{"formula": "OH-terminated α-cristobalite SiO2(101), 4.9 single SiOH/nm²", "case": "reaction O-Hf(C5H5)(NMe2)2* + H → O-Hf(C5H5)(NMe2)* + HNMe2 (ligand's removal by a hydrogen atom; following O-H* + HfCp(NMe2)3 → O-Hf(C5H5)(NMe2)2* + HNMe2; the grafted Hf is bonded to one O of the surface), A = 1.63 nm² per surface cell", "xc": "r2SCAN+rVV10", "d(H–N) at the TS (bond formed) [Å]": 1.36, "transition-state interatomic distance of the Hf–N bond broken in the reaction [Å]": 2.18, "lower limit of the transition-state imaginary frequency [cm⁻¹]": 1088}
{"formula": "bare (100) face of TiN", "case": "reaction BuSH → SBu* + H* (by S-H scission, with the H going to the surface's N; BuSH = butanethiol), A = 1.16 nm² per cell", "xc": "r2SCAN+rVV10", "dTS(H–N) of the bond formed in the reaction [Å]": 1.45, "S–H separation at the saddle point for the bond that breaks [Å]": 1.55, "TS imaginary frequency (lower bound) [cm⁻¹]": 824}
{"formula": "hydroxylated In2O3 (bixbyite) (111), 3.4 bridging OH/nm^2", "case": "reaction O-H* + O-Sn(NMe2)3* → (O)2Sn(NMe2)2* + HNMe2 (later ligand exchange; following O-H* + Sn(NMe2)4 → O-Sn(NMe2)3* + HNMe2; the grafted Sn is bonded to one O of the surface), A = 1.78 nm² per surface cell", "xc": "r2SCAN+rVV10", "remark": "the saddle covers only a later part of the step", "d(H–N) at the TS (bond formed) [Å]": 1.02, "d(Sn–O) at the TS (bond formed) [Å]": 2.53, "transition-state interatomic distance of the O–H bond broken in the reaction [Å]": 3.92, "transition-state interatomic distance of the In–N bond broken in the reaction [Å]": 5.59, "transition-state interatomic distance of the Sn–N bond broken in the reaction [Å]": 2.40, "lower limit of the transition-state imaginary frequency [cm⁻¹]": 67}
{"formula": "α-Al2O3(0001), hydroxylated, 15.3 bridging OH groups/nm²", "case": "reaction O-H* + O-Zr(NMe2)3* → (O)2Zr(NMe2)2* + HNMe2 (later ligand exchange; following O-H* + Zr(NMe2)4 → O-Zr(NMe2)3* + HNMe2; the grafted Zr is bonded to one O and two OH of the surface), A = 1.37 nm² per surface cell", "xc": "r2SCAN+rVV10", "d(H–N) at the TS (bond formed) [Å]": 1.45, "transition-state interatomic distance of the O–H bond broken in the reaction [Å]": 1.11, "transition-state interatomic distance of the Zr–N bond broken in the reaction [Å]": 2.30, "lower limit of the transition-state imaginary frequency [cm⁻¹]": 264}
{"formula": "AlN(0001) fully covered by NH2 and NH3 in a 3:1 ratio, one per top Al site", "case": "reaction N-H* + Mo(NtBu)2(NMe2)2 → N-Mo(NtBu)2(NMe2)* + HNMe2 (Mo(NtBu)2(NMe2)2 = bis(tert-butylimido)bis(dimethylamido)molybdenum), A = 1.00 nm² per cell", "xc": "r2SCAN+rVV10", "remark": "the polar slab has an unscreened field", "dTS(H–N) of the bond formed in the reaction [Å]": 1.21, "dTS(Mo–N) of the bond formed in the reaction [Å]": 2.54, "N–H separation at the saddle point for the bond that breaks [Å]": 1.39, "Mo–N separation at the saddle point for the bond that breaks [Å]": 2.19, "TS imaginary frequency (lower bound) [cm⁻¹]": 554, "ZPE correction to ETS (reference: separated reactants) [eV]": 0.03}
{"formula": "hydroxylated m-ZrO2(-111) with 4.5 bridging OH groups per nm²", "case": "reaction O-Zr(NMe2)3* + H2O → O-Zr(NMe2)2(OH)* + HNMe2 (co-reactant's ligand exchange; following O-H* + Zr(NMe2)4 → O-Zr(NMe2)3* + HNMe2; the grafted Zr is bonded to two O of the surface), A = 1.33 nm² per surface cell", "xc": "r2SCAN+rVV10", "d(H–N) at the TS (bond formed) [Å]": 1.43, "d(Zr–O) at the TS (bond formed) [Å]": 2.36, "transition-state interatomic distance of the O–H bond broken in the reaction [Å]": 1.10, "transition-state interatomic distance of the Zr–N bond broken in the reaction [Å]": 2.28, "lower limit of the transition-state imaginary frequency [cm⁻¹]": 353}
{"formula": "Si(100)-(2×1), with one H on each dimer atom", "case": "reaction Si-H* + SiH3(NSi2H6) → Si-SiH3* + disilazane, 1.18 nm² cell", "xc": "r2SCAN+rVV10", "dTS(H–N) of the bond formed in the reaction [Å]": 1.06, "Si-Si separation at the saddle point (bond formed in the reaction) [Å]": 3.08, "Si–H separation at the saddle point for the bond that breaks [Å]": 2.31, "Si–N separation at the saddle point for the bond that breaks [Å]": 1.86, "TS imaginary frequency (lower bound) [cm⁻¹]": 101, "ZPE correction to ETS (reference: separated reactants) [eV]": 0.08}
{"formula": "Cu2O(100) with 5.6 bridging OH/nm² (model of native copper oxide)", "case": "reaction O-H* + SiMe2(NMe2)2 → O-SiMe2(NMe2)* + HNMe2 (SiMe2(NMe2)2 = bis(dimethylamino)dimethylsilane), A = 1.43 nm² per cell", "xc": "r2SCAN+rVV10", "dTS(H–N) of the bond formed in the reaction [Å]": 1.04, "dTS(Si–O) of the bond formed in the reaction [Å]": 2.31, "O–H separation at the saddle point for the bond that breaks [Å]": 1.78, "Si–N separation at the saddle point for the bond that breaks [Å]": 1.91, "TS imaginary frequency (lower bound) [cm⁻¹]": 112, "ZPE correction to ETS (reference: separated reactants) [eV]": 0.10}
{"formula": "β-Si3N4 (0001) surface with NH2 and NH densities of 6.0 and 6.0 nm⁻², respectively", "case": "reaction N-H* + SiMe3(NEt2) → N-SiMe3* + HNEt2 (first ligand exchange), A = 1.50 nm² per surface cell", "xc": "r2SCAN+rVV10", "d(H–N) at the TS (bond formed) [Å]": 1.07, "d(Si–N) at the TS (bond formed) [Å]": 2.40, "transition-state interatomic distance of the N–H bond broken in the reaction [Å]": 1.74, "transition-state interatomic distance of the Si–N bond broken in the reaction [Å]": 1.90, "lower limit of the transition-state imaginary frequency [cm⁻¹]": 130}
{"formula": "hydroxylated anatase TiO2(001) with 4.7×10¹⁴ cm⁻² terminal OH groups", "case": "reaction O-Ti(NMe2)3* + H2O → O-Ti(NMe2)2(OH)* + HNMe2 (co-reactant's ligand exchange; following O-H* + Ti(NMe2)4 → O-Ti(NMe2)3* + HNMe2; the grafted Ti is bonded to one O of the surface), A = 1.28 nm² per surface cell", "xc": "r2SCAN+rVV10", "d(H–N) at the TS (bond formed) [Å]": 1.41, "d(Ti–O) at the TS (bond formed) [Å]": 2.22, "transition-state interatomic distance of the O–H bond broken in the reaction [Å]": 1.12, "transition-state interatomic distance of the Ti–N bond broken in the reaction [Å]": 2.05, "lower limit of the transition-state imaginary frequency [cm⁻¹]": 589}
{"formula": "hydroxylated rutile SnO2(110), with 4.7 terminal OH and 4.7 bridging OH per nm²", "case": "reaction O-H* + SiMe3(NMe2) → O-SiMe3* + HNMe2 (SiMe3(NMe2) = (dimethylamino)trimethylsilane), A = 1.29 nm² per cell", "xc": "r2SCAN+rVV10", "remark": "sensitive to the slab's thickness", "dTS(H–N) of the bond formed in the reaction [Å]": 1.02, "dTS(Si–O) of the bond formed in the reaction [Å]": 1.82, "O–H separation at the saddle point for the bond that breaks [Å]": 1.86, "Si–N separation at the saddle point for the bond that breaks [Å]": 2.40, "TS imaginary frequency (lower bound) [cm⁻¹]": 113, "ZPE correction to ETS (reference: separated reactants) [eV]": 0.14}
{"formula": "zinc-blende ZnS(110), with one H2S for each top Zn, a third of them split into SH and H", "case": "reaction S-H* + SiMe3(NMe2) → S-SiMe3* + HNMe2 (first ligand exchange), A = 1.22 nm² per surface cell", "xc": "r2SCAN+rVV10", "remark": "the reference surface relaxed to a lower form; the saddle covers only a later part of the step", "d(H–N) at the TS (bond formed) [Å]": 1.03, "d(Si–S) at the TS (bond formed) [Å]": 2.61, "transition-state interatomic distance of the S–H bond broken in the reaction [Å]": 2.22, "transition-state interatomic distance of the Si–N bond broken in the reaction [Å]": 2.27, "lower limit of the transition-state imaginary frequency [cm⁻¹]": 101}